Within PBEsol, trigonal indium gallium aluminum phosphide In<sub>2</sub>Ga<sub>5</sub>AlP<sub>8</sub> (P3m1) is found to have a calculated largest E<sub>g</sub> near the Fermi energy of 0.673 eV and a calculated HOMO-LUMO gap of 0.673 eV. Within TM, a neutral Se-on-Ag antisite in a sheet of AgSeO3 (20-atom cell) (remark: doubtful) is found to have a vacuum work function of 5.5 eV. Within r2SCAN, the point defect Ag<sub>In</sub> in cubic CrCo<sub>2</sub>In intermetallic (Fm-3m) (1 in every 8 substituted) is found to have an electronic DOS in a window of about ±0.4 eV centered on the Fermi energy of 1.080 states/eV per atom, an electron spin polarization in an energy window around E<sub>F</sub> of 8.47 %, a total spin magnetic moment of the cell of 33.22 μ_B and a largest atomic spin magnetic moment of 2.240 μ_B. Within BEEF-vdW, the (001) surface of MoCo8 (I4/mmm) (5.2 Å film) (remark: doubtful: it includes the strain energy of another functional's geometry) is found to have a surface energy σ of 2.6 J/m^2. tetragonal HoRh<sub>2</sub>B<sub>2</sub>C (I4/mmm) was studied in r2SCAN (remark: not the ground state), where its magnetic moment equals 0.7 μB per atom. Within LDA, the point defect Na<sub>K</sub> in orthorhombic potassium tritelluride (Pnma) (1 in every 24 substituted) (remark: doubtful: it includes the strain energy of another functional's geometry) is found to have a substitutional energy of 0.5 eV. Within r2SCAN, the neutral point defect v<sub>Al</sub> in rhombohedral Ca<sub>2</sub>RhAl<sub>3</sub> intermetallic (R-3m) (24-atom cell, chemical potentials of the pure elements) is found to have a defect formation energy of 1.7 eV. The (10-10) surface of HfNiAl (P-62m) (5.9 Å film) was studied in PET-OMat-S (machine-learned potential), where its surface energy σ equals 2.1 J/m^2. Ti8PbSi3N4 (R-3m) was studied in HSE06 (remark: doubtful: the cell and its end members may not have kept one structure), where its mixing enthalpy with respect to R-3m Ti<sub>2</sub>PbN and R-3m Ti<sub>2</sub>SiN equals 37.83 meV atom⁻¹. Within r2SCAN, the (001) surface of orthorhombic Ba<sub>6</sub>Mg<sub>2</sub>In intermetallic (Fmmm) (t<sub>film</sub> = 9.1 Å) is found to have an average nearest-neighbor distance ⟨d<sub>NN</sub>⟩ of 3.627 Å, a slab thickness between the outermost nuclei of 6.113 Å and a shortest nearest-neighbor distance of 3.596 Å. rhombohedral rubidium gold silicide RbAu<sub>3</sub>Si (11-20) (R3m) (t<sub>film</sub> = 6.8 Å) was studied in r2SCAN, where its electron affinity (EA) equals 3.3 eV. A sheet of monoclinic iridium tin selenide IrSnSe<sub>4</sub> (C2/m) (1-layer slab) was studied in r2SCAN+D3(BJ)-ATM, where its calculated E<sub>g</sub> equals 0.0 eV. Ga2Al5N7 (C2/m) was studied in HSE06, where its calculated E<sub>g</sub> (direct) equals 4.664 eV. Ni substituting for Zn (site 1 of 2) in MgCd3Zn2O6 (Cm) (1 in 4) was studied in r2SCAN, where its unit-cell parameter a equals 18.29 Å, its b-axis lattice constant equals 3.469 Å, its lattice parameter c equals 5.188 Å, its average distance from the dopant site to its 4 nearest neighbors equals 1.965 Å and its atomic volume change ΔΩ/Ω<sub>0</sub> equals -0.687 %. The (0001) surface of ScIr2Ga4 (R-3m) (20.7 Å film) was studied in PBEsol, where its electronic DOS in a window of about ±0.2 eV centered on the Fermi energy equals 0.497 states/eV per atom. tetragonal cesium nickel hydride Cs<sub>2</sub>NiH<sub>4</sub> (100) (I4/mmm) (t<sub>film</sub> = 9.1 Å) was studied in PBEsol, where its electron affinity (EA) equals 1.9 eV. A (001) film of HfNb2Ge (about 8 Å thick (on the ordered crystal's own axes)) was studied in BEEF-vdW, where its vacuum work function equals 4.4 eV. Within r2SCAN, the point defect Sb<sub>Bi</sub> in hexagonal Ti<sub>6</sub>ZnBi intermetallic (P-6m2) (1 in every 6 substituted) is found to have a substitutional energy of -1.3 eV. Within HSE06, HgGeO3 (R-3c) is found to have a unit-cell parameter a of 5.291 Å, a lattice parameter c of 13.15 Å, a crystallographic density D<sub>x</sub> of 10.04 g/cm^3, an average nearest-neighbor distance ⟨d<sub>NN</sub>⟩ of 1.986 Å and an average distance between Ge and its 6 nearest neighbours of 1.926 Å. A (10-10) film of ScPd<sub>2</sub>Sn intermetallic (around 12 Å in thickness, indices relative to the ordered structure's axes, outermost Pd exchanged for Ag) was studied in PBEsol, where its vacuum work function equals 3.8 eV. A neutral C vacancy (site 8 of 8) in Hf5Zr3C8 (P3m1) (48-atom cell) was studied in r2SCAN+SOC, where its electronic DOS in a window of about ±0.4 eV centered on the Fermi energy equals 0.224 states/eV per atom. Within DD-RSH-CAM, a neutral Te interstitial in Cd6SSe2Te3 (Pmm2) (24-atom cell) is found to have a calculated largest E<sub>g</sub> near the Fermi energy of 1.546 eV and a calculated HOMO-LUMO gap of 1.546 eV. Within vdW-DF3-opt2, the neutral point defect v<sub>Se</sub> (site 7 of 7) in a sheet of Hf<sub>2</sub>Ti<sub>2</sub>Se<sub>7</sub>Te (periodic cell with 36 atoms) is found to have an electronic DOS in a window of about ±0.4 eV centered on the Fermi energy of 0.432 states/eV per atom. Ba2CdAsP (Ima2) was studied in PET-OMat-S (machine-learned potential), where its bulk elastic modulus equals 37 GPa. cubic Mg<sub>2</sub>AuAg intermetallic (Fm-3m) was studied in HSE06, where its electronic DOS in a window of about ±0.2 eV centered on the Fermi energy equals 0.237 states/eV per atom and its mean magnitude of the group velocity on the Fermi surface equals 14.60 10⁵ m/s. A (110) film of LaZrPd<sub>2</sub> intermetallic (around 7 Å in thickness, indices relative to the ordered structure's axes, outermost La exchanged for Sc) was studied in PBEsol (remark: doubtful), where its electronic DOS in a window of about ±0.2 eV centered on the Fermi energy equals 1.040 states/eV per atom. Pb substituting for Pt (next to 6 Bi) in Pt2Bi3Te (P-3) (1 in 12) was studied in HSE06, where its electronic DOS in a window of about ±0.4 eV centered on the Fermi energy equals 0.373 states/eV per atom. As substituting for S (site 1 of 2) in Cs2Ni3S4 (P63/mmc) (1 in 16) was studied in HSE06, where its calculated largest E<sub>g</sub> near the Fermi energy equals 1.006 eV, its calculated HOMO-LUMO gap equals 0.000 eV, its total spin magnetic moment of the cell equals 1 μ_B and its largest atomic spin magnetic moment equals 0.204 μ_B. The point defect Br<sub>Te</sub> in rhombohedral Li<sub>2</sub>PdTeO<sub>6</sub> (R3) (1 in every 4 substituted) was studied in DD-r2SCANH (remark: doubtful), where its calculated largest E<sub>g</sub> near the Fermi energy equals 2.427 eV. Within MACE-MPA-0 (machine-learned potential), Ni6Cu5Al (Immm) is found to have an E<sub>form</sub> of -0.1 eV atom⁻¹. Within LDA, the point defect Pb<sub>In</sub> in cubic Mg<sub>7</sub>In intermetallic (Fm-3m) (1 in every 8 substituted) is found to have an electronic DOS in a window of about ±0.4 eV centered on the Fermi energy of 0.424 states/eV per atom. rhombohedral magnesium cobalt oxide MgCoO<sub>3</sub> (0001) (R-3) (t<sub>film</sub> = 18.0 Å) was studied in optPBE-vdW, where its largest atomic spin magnetic moment equals 0.729 μ_B.